Computed values

Compound	Symmetry	Theory	Result
dizirconium trioxide	Pnma, #62	HSE06	calculated minimum direct band gap 0.85 eV; bandgap calculated with spin–orbit coupling (SOC) 0.67 eV
CsK₂TeCl	Cmcm, #63	HSE06	calculated minimum direct band gap 2.64 eV; bandgap calculated with spin–orbit coupling (SOC) 2.55 eV; calculated direct gap Eg,dir with spin-orbit coupling included 2.55 eV